Calculated properties

DD-PBE0 on HSE06 geometries run on β-Ga₂O₃, N substituting for O adjacent to the O vacancy, charge +2, spin 1/2, on the O site with 4 Ga at a mean 2.01 Å and the O site with 3 Ga at a mean 1.87 Å, about C1 symmetry, nucleus: Ga with 6 O at 1.92 to 2.09 Å, 3.43 Å from the atom with the most spin finished: CQ(⁶⁹Ga) = 12.5 MHz, local spin population from Voronoi analysis = -0.001 electrons
PBEsol (partly with r2SCAN force constants) + T-matrix and Boltzmann transport run on zinc-blende GeSi, H interstitial defect, ordered model, charge -1, no free-carrier scattering (remark: the same calculation in r2SCAN missed its lab check on dopants that give free carriers; from a small supercell, whose images affect the defect strongly; the real, disordered material conducts heat much less well) finished: lattice thermal conductivity κL (300 K, 1e17 defects/cm³) = 109 W m-1 K-1, κ_lat(300 K) at a defect concentration of 1×10¹⁸ cm⁻³ = 108 W m-1 K-1, 300 K lattice thermal conductivity at a defect density of 1E19 cm-3 = 100 W m-1 K-1, lattice thermal conductivity at 300 K for a defect concentration of 1 × 10²⁰ cm⁻³ = 69.2 W m-1 K-1, phonon heat conductivity for 1 × 10²¹ defects per cubic centimeter at 300 K = 31.8 W m-1 K-1
ωB97M-V//ωB97X-D3(BJ) run on gaseous Co(MeCp)(CO), name: carbonyl(methylcyclopentadienyl)cobalt (remark: a ground state's spin is unsure) finished: energy change of the cation on relaxation from the neutral geometry = -0.28 eV
HISS run on 4H-SiC [P63mc], interstitial Ag, net spin 1 μB at charge 0 and 0 μB at charge -1, in a metastable form at charge 0 (remark: one charge is never the lowest (negative U); such values missed their lab check) finished: emission linewidth at 0 K for electron capture by the 0 charge state = 0.40 eV, emission linewidth at 0 K for hole capture by the -1 charge state = 0.44 eV
harmonic transition-state theory on r2SCAN+rVV10//rev-vdW-DF2 run on CH₂CHC(O)CHC* + O* -> CHCHC(O)CHC* + OH* on Ru (0001) (remark: the same calculation in rev-vdW-DF2 missed its lab check on barriers) finished: log10 of the forward rate coefficient in s⁻¹ per surface site at 200 °C, for unit coverages of the reactants = -5.1, log10 of the forward rate coefficient in s⁻¹ per surface site at 300 °C, for unit coverages of the reactants = -1.9, log10 of the forward rate coefficient in s⁻¹ per surface site at 400 °C, for unit coverages of the reactants = 0.3, log10 of the reverse rate coefficient in s⁻¹ per surface site at 300 °C, for unit coverages of the reacting species = 2.1
PBE0-D3(BJ) run on gas-phase reaction HfF4(SMe2) → HfF4 + Me2S (remark: not checked against measurements) finished: bond dissociation enthalpy, ΔH_298 = 71.9 kJ/mol, ΔS(298 K, 1 bar) for the reaction = 142 J/(mol K)
ωB97M-V/SMD//B3LYP-D4 run on the aqueous cleavage of the Si-H bond of Si(SiH3)2(OH)-H (a cluster model of silicon) by HF2⁻, 3 further explicit waters, etchant at 1 mol/L, associative path (remark: this method missed its lab check) finished: gas-phase electronic contribution to the activation free energy at 25 °C = -69.0 kJ/mol, continuum solvation contribution to the Gibbs energy of activation at 25 °C = 53.9 kJ/mol, zero-point correction to the Gibbs free energy barrier at 25 °C = 11.6 kJ/mol, thermal enthalpy contribution to the Gibbs free energy of activation at 25 °C = -1.6 kJ/mol, entropic component of the activation free energy (−TΔS, 25 °C) = 55.9 kJ/mol
r2SCAN+rVV10 run on polar o-phase (Pca21) HfO₂ containing uncompensated O vacancies at a site concentration of 1.56%, (111) film at -2% biaxial strain, Hf32O63 cell, single domain, axis 1 the long one and 3 along the polarization as counted from fluorite (remark: not checked against measurements) finished: piezoelectric charge constant d33,f of a clamped film, perpendicular to the film plane = -2.36 pm/V
r2SCAN ΔSCF run on amorphous 1:2:1 indium-gallium-zinc oxide, Ga atom (with a share of the trapped electrons; neighbours O at 1.85, 1.92 and 1.97 Å; nearest metal Zn at 2.44 Å; 1.44 Å from the defect) at an O vacancy holding one H (charge -1; as H on metal; the missing O was bonded to 3 Ga; nearest metals Ga at 1.4 Å, Zn at 2.0 Å, Ga at 2.3 Å, Zn at 3.0 Å and Ga at 3.2 Å) (remark: not checked against measurements; a learned potential made the glass; metals trap two of the electrons, and in HSE06 such forms are almost never as stable as charge +1; without the cell's charged background, about 0.2 eV higher per unit of positive charge) finished: Ga 2p XPS binding energy shift vs. the mean over Ga atoms in the defect-free film = -0.57 eV
r2SCAN meta-GGA run on low-density amorphous InGaZnO₄ (5.24 g/cm³), O atom (bonded to 2 In and 1 Ga; 3.34 Å from the defect) at an O vacancy holding one H (charge +1; as H on metal; the missing O was bonded to 1 In and 2 Zn; nearest metals In at 1.9 Å, Zn at 2.2 Å, Zn at 2.3 Å, Zn at 3.3 Å and In at 4.1 Å) (remark: not checked against measurements; a learned potential made the glass; includes a lasting rearrangement of the glass; without the cell's charged background, about 0.2 eV higher per unit of positive charge; with the core hole its sign may differ) finished: initial-state ΔBE(O 1s) vs. the O mean in the defect-free film = 0.13 eV, O 1s binding energy shift without final-state effects, relative to the same atom in the absence of the defect = 0.28 eV
r2SCAN-D4//ωB97X-D3(BJ) run on the gas-phase dissociative electron attachment e⁻ + BFI2 → BFI⁻ + I (remark: not checked against measurements) finished: minimum energy thermochemically required for the reaction at 0 K = 1.59 eV
ωB97M-V//ωB97X-D3(BJ) run on gas-phase ion-pair formation e⁻ + Ir(allyl)(CO)3 → Ir(allyl)(CO)2⁻ + CO⁺ + e⁻ (remark: not checked against measurements) finished: minimum energy thermochemically required for the reaction at 0 K = 14.42 eV
r2SCAN+rVV10//rev-vdW-DF2 run on MoCl4 [P-31m] (remark: not checked against measurements; has imaginary modes; open d shells are described poorly without a U) finished: E_form = -1.11 eV atom⁻¹; vs expt.: MoCl4 (hexagonal): formation enthalpy = -474 kJ/mol (298 K)
rev-vdW-DF2 run on surface-bound CH₃NCH on (210)-oriented HfSi (silicon termination, axial lengths b < c < a) finished: net charge of the adsorbed species by Bader analysis = -1.40 e, ΔWF on adsorption, 1.07 nm² per adsorbate = -0.35 eV, upper end of the adsorbate's harmonic vibrational spectrum = 2993 1/cm
r2SCAN meta-GGA run on NbAl₃ [I4/mmm], Co substituting for Al, the 4d Al site, D022 structure (remark: not checked against measurements) finished: relative formation energy of Co (most stable site = 0) under extreme Al-rich conditions, at which a native defect forms at no energy cost = 2.10 eV, relative formation energy of Co (most stable site = 0) under extreme Nb-rich conditions, at which a native defect forms at no energy cost = 0.00 eV, relative formation energy of Co (most stable site = 0) at chemical potentials midway between the two limits = 0.00 eV
B2GP-PLYP-D3(BJ)//ωB97X-D3(BJ) run on gas-phase dissociation 1,3-C4F6 → CF2CFCFCF + F, parent molecule: hexafluoro-1,3-butadiene (remark: not checked against measurements) finished: 0 K bond dissociation energy = 5.43 eV
DD-r2SCAN run on m-HfO₂, In substituting for Hf adjacent to the O vacancy, on the O site with 3 Hf neighbours at a mean 2.08 Å, net spin 0 μB at charge -1 and 1 μB at charge -2 (remark: such values missed their lab check) finished: vertical defect-to-conduction-band transition energy, initial charge -2 = 1.54 eV
rev-vdW-DF2 run on CH₃OH adsorbed on the Si-terminated CoSi₂(111) surface finished: vibrational zero-point energy change accompanying adsorption = 0.05 eV, net charge of the adsorbed species by Bader analysis = -0.04 e, ΔWF on adsorption, 1.12 nm² per adsorbate = -0.95 eV, upper end of the adsorbate's harmonic vibrational spectrum = 3457 1/cm
r2SCAN+rVV10//rev-vdW-DF2 run on the reaction SiI3N(C(CH3)(NCH3))(CH3)* → Me-amd* + SiI3* on Sc/Si-terminated ScSi(010) (axes c < a < b), Me-amd: N,N'-dimethylacetamidinate (remark: the same calculation in rev-vdW-DF2 missed its lab check; it probably has a faster way to split; only an estimate, as no saddle converged; a reactant or product has no intact minimum) finished: apparent activation energy relative to the gas-phase reactant = -1.71 eV
r2SCAN meta-GGA run on fcc Al Σ11 (113)[11̄0] symmetric tilt grain boundary containing Si solute, one solute atom per 0.93 nm² (remark: not checked against measurements) finished: solute energy at the fracture surface, left in place after cleavage, relative to substitutional solution in bulk Al (negative = segregates) = -0.39 eV
PBE0-D3(BJ)//ωB97X-D3(BJ) run on gas-phase dissociative electron attachment e⁻ + GeMe3F → GeMe2F + CH3⁻ (remark: not checked against measurements) finished: minimum energy thermochemically required for the reaction at 0 K = 3.45 eV
HSE06 hybrid DFT run on wurtzite AlN alloyed with Zn and Ti at 25% and 25% of the cation sites, respectively, stress-free, one quasi-random Al24Zn12Ti12N48 cell (remark: not checked against measurements) finished: cell length a = 3.197 Å, unit-cell dimension along the c axis = 5.063 Å
transition-state theory on ωB97M(2)//PBE0-D3(BJ) run on gas-phase reaction SiH3(NiPr2) + NH3 → SiH3(NH2) + HNiPr2 (remark: not checked against measurements; the barrier from the reactants' complex may be much higher) finished: common logarithm of the pseudo-unimolecular rate constant in s⁻¹ at 200 °C with the co-reactant at 100 Pa = -12.2, common logarithm of the pseudo-unimolecular rate constant in s⁻¹ at 300 °C with the co-reactant at 100 Pa = -9.7, common logarithm of the pseudo-unimolecular rate constant in s⁻¹ at 400 °C with the co-reactant at 100 Pa = -8.0
transition-state theory on PBE0-D3(BJ) run on gas-phase reaction BiH2(NHMe) → BiH3 + HN=CH2 (remark: not checked against measurements) finished: log10(k∞/s⁻¹) at 200 °C = -17.9, log10(k∞/s⁻¹) at 300 °C = -12.5, log10(k∞/s⁻¹) at 400 °C = -8.6
transition-state theory on rev-vdW-DF2//r2SCAN+rVV10 run on bare Cu(111) surface, reaction HfCp(NMe2)3 → Hf(C5H5)(NMe2)2* + NMe2* (HfCp(NMe2)3 = (cyclopentadienyl)tris(dimethylamido)hafnium) at a full inhibitor layer of 1,3-dimethylimidazol-2-ylidene (bound by IMe → C5H7N2* + ½ H2; 3.4 per nm²), 1.48 nm² cell, gas at 10 Pa (remark: not checked against measurements; a surface atom is drawn up, over an unknown barrier; from a constrained structure, not a true saddle; with estimated vibrations) finished: decadic logarithm of the rate coefficient in s⁻¹ for reaction out of the adsorbed state at 250 °C = -22.2
RPBE//rev-vdW-DF2 run on Al₃Sc(111) (Al/Sc termination) with an N,N'-dimethylacetamidinate adlayer, 2.03 nm² cell, Me-amd: N,N'-dimethylacetamidinate (remark: not checked against measurements) finished: E_f/adsorbate (mean) at 0.5 per nm², gas references CH₄, NH₃ and H₂ = 5.04 eV, E_f/adsorbate (mean) at 1.0 per nm², gas references CH₄, NH₃ and H₂ = 5.05 eV, E_f/adsorbate (mean) at 1.5 per nm², gas references CH₄, NH₃ and H₂ = 5.04 eV, E_f/adsorbate (mean) at 2.0 per nm², gas references CH₄, NH₃ and H₂ = 5.02 eV, E_f/adsorbate (mean) at 2.5 per nm², gas references CH₄, NH₃ and H₂ = 5.12 eV, E_f/adsorbate (mean) at 3.0 per nm², gas references CH₄, NH₃ and H₂ = 5.24 eV
r2SCAN meta-GGA run on amorphous In-Ga-Zn oxide (In:Ga:Zn = 4:2:3), In atom (bonded to 5 O; to 6 O without the defect; 2.56 Å from the defect) at an O vacancy (charge 0; the missing O was bonded to 3 In and 1 Zn; nearest metals Zn at 1.8 Å, In at 2.1 Å, In at 2.6 Å, In at 2.7 Å and Ga at 3.1 Å) (remark: such values missed their lab check, which had only other elements; a learned potential made the glass) finished: ¹¹⁵In quadrupole coupling C_Q (eQV_zz/h) = -203 MHz, ηQ = 0.88
r2SCAN+rVV10//rev-vdW-DF2 run on H₂O* + F* -> HF* + OH* on Mo (111) (remark: not checked against measurements) finished: ΔrE for separately adsorbed species = 0.39 eV
r2SCAN+rVV10 run on zinc blende AlN with Si on 18.8% of the cation sites and compensating vacancies on 6.25% of the cation sites, stress-free, one quasi-random Al36Si9N48 cell (remark: not checked against measurements) finished: cell length a = 4.329 Å
LAK on r2SCAN geometries run on amorphous gallium-zinc oxide (1:2 Ga:Zn), Zn atom (neighbours O at 1.84, 1.87 and 2.07 Å; nearest metal Zn at 2.81 Å; 2.16 Å from the defect) at an O vacancy (charge +1; the missing O was bonded to 1 Ga and 3 Zn; nearest metals Ga at 2.0 Å, Zn at 2.2 Å, Zn at 2.3 Å, Zn at 2.7 Å and Zn at 3.3 Å) (remark: not checked against measurements; a learned potential made the glass; the isotropic part lacks core polarization; this form is never the stable one in HSE06) finished: Fermi contact term a_iso for ⁶⁷Zn = -3.1 MHz, principal ⁶⁷Zn HFCC (smallest in magnitude) = 0.9 MHz, intermediate-magnitude principal value of the ⁶⁷Zn hyperfine tensor = -3.4 MHz, largest-magnitude principal value of the ⁶⁷Zn hyperfine tensor = -6.9 MHz
ωB97X-D3(BJ) run on gaseous SnF4(AsH3)⁻, doublet, in loosely held pieces, anion of: (arsine)tetrafluorotin finished: zero-point vibrational energy (ZPVE) = 0.820 eV
r2SCAN meta-GGA run on AlNi [Pm3̄m], under a constant hydrostatic pressure of 4 GPa, in tension along [100], other stresses relaxed, stress and strain counted from the hydrostatic state finished: stiffness of the softest long-wavelength acoustic mode at a tensile strain of 35% = 10.0 GPa, stiffness of the softest long-wavelength acoustic mode at a tensile strain of 37.5% = 0.2 GPa